Simulation summary

## cubic ZnS, interstitial H paired with interstitial H, charge state 0, D_2d symmetry
HSE06 at r²SCAN's lattice results
length of the defect's H-H bond from a single-k-point calculation in a supercell of 64 sites: 0.745 angstrom